DFT results

formula  space group  case  method  remark  result
Ba-Pd-Ga compound BaPd2Ga  Pmmn, #59  (010) surface plane, 13.9 Å thin film  optPBE-vdW  -  calculated band gap Eg 0.00 eV
MgCdSSe  P4/mmm, #123  (110) surface plane, 13.6 Å thin film  PBEsol+D3(BJ)  -  electronic density of states near the Fermi level (within about 0.2 eV) 0.068 states/eV per atom
sodium rhenium fluoride (NaReF6)  Fm-3m, #225  -  GGA-PBEsol  -  formation enthalpy -2.35 eV per atom
Hf-Co-Ag compound Hf4CoAg  P4/mmm, #123  -  GGA-PBEsol  -  calculated band gap Eg 0.00 eV
magnesium chromium iron boride (MgCrFe2B4)  Pmmm, #47  C substitutional on B (3-fold site), substituted fraction x = 1/16  MS1  -  electronic density of states near the Fermi level (within about 0.4 eV) 0.391 states/eV per atom; spin polarisation of the electronic states near the Fermi level 6.58 %; total spin moment ms of the cell 16.98 μ_B; highest spin moment of any atom 1.680 μ_B
strontium arsenide (Sr3As2)  Immm, #71  (010) surface plane, 8.9 Å thin film  TM  -  calculated band gap Eg 0.19 eV
Pd-Ni compound Pd3Ni5  R-3m, #166  -  GGA-PBEsol  -  electronic density of states near the Fermi level (within about 0.4 eV) 1.499 states/eV per atom; spin polarisation of the electronic states near the Fermi level -61.05 %; highest spin moment of any atom 0.785 μ_B
Pd7ZnAs2Te2  I4/mmm, #139  neutral Pd vacancy (10-fold site), 24-atom host supercell  r²SCAN+rVV10  -  electronic density of states near the Fermi level (within about 0.4 eV) 0.412 states/eV per atom
tantalum nickel silicide (TaNiSi)  R-3m, #166  (11-20) surface plane, 7.7 Å thin film  HSE  doubtful: it includes the strain energy of another functional's geometry  specific surface energy 2.24 J m⁻²
lead tin selenide (Pb5Sn2Se7)  P-1, #2  Bi substitutional on Sn, substituted fraction x = 1/4  PET-OMat-S (machine-learned potential)  -  substitution energy 0.40 eV
lanthanum gold sulfide (LaAuS2)  Pmma, #51  neutral Au vacancy, relative to the pure elements, supercell of 32 atoms  r²SCAN+D4  doubtful: it includes the strain energy of another functional's geometry  E_form 1.22 eV
Hf-Au-Al compound HfAuAl  P-6m2, #187  neutral Al vacancy, 36-atom host supercell  HSE  doubtful  electronic density of states near the Fermi level (within about 0.4 eV) 0.404 states/eV per atom
Ru-Co-Ni-Al compound RuCo2Ni3Al6  P2/m, #10  In substitutional on Al (site 2 of 3), 8.33% In doping  HSE  doubtful  total spin moment ms of the cell 4.999 μ_B
La3Si2N3O4  I-4m2, #119  neutral La vacancy (12-fold site), 60-atom host supercell  HSE  doubtful  total spin moment ms of the cell 2.999 μ_B
InGa7P7As  Cm, #8  neutral P on the Ga site (site 3 of 4), relative to the pure elements, supercell of 32 atoms  r²SCAN  -  E_form 3.03 eV
Cr2Pd3Pt5  Pm  -  GGA-PBEsol  not the ground state  bulk modulus B0 182 GPa
Ta-W compound Ta2W5  R-3m, #166  (0001) surface plane, 6.4 Å thin film  HSE  doubtful: it includes the strain energy of another functional's geometry  specific surface energy 3.99 J m⁻²
calcium platinum phosphide (Ca2PtP)  Amm2, #38  (010) surface plane, 6.4 Å thin film  LDA  -  electronic density of states near the Fermi level (within about 0.2 eV) 0.597 states/eV per atom
Ti-Nb compound TiNb5  Cmmm, #65  -  GGA-PBEsol  without LO-TO splitting  ω_max(Γ) 222 cm-1
cesium sodium telluride (CsNaTe)  P4/nmm, #129  (100) surface plane, 10.5 Å thin film  MVS  -  ionization energy 3.89 eV
SnGe4Se3Te2  Cm  neutral Te-on-Ge antisite (site 4 of 4), 30-atom cell  OFR2  -  calculated occupied-unoccupied gap 0.000 eV
Hf-Mo-Pd compound Hf2MoPd  Fm-3m, #225  neutral Hf on the Mo site, relative to the pure elements, supercell of 32 atoms  HSE  doubtful: it includes the strain energy of another functional's geometry  E_form 2.01 eV
Ca-Rh-Pt-Ga compound CaRhPtGa2  P4/nmm, #129  (100) surface plane, 6.4 Å thin film  v2-sregTM  -  electron work function 4.15 eV
Mg-Ag-Ga compound MgAg3Ga3  R-3m, #166  (11-20) surface plane, 8.3 Å thin film  r²SCAN  -  electron work function 4.13 eV